Task: estimate the PBEsol result for In2GaAl2P5 (space group R3m, no. 160).
Answer: E_form -0.37 eV per atom

Q: What does PBEsol+D3(BJ) give for ZnHg4Se5 (space group I-4m2) (remark: doubtful: it includes the strain energy of another functional's geometry)?
A: The E_form is -0.23 eV per atom.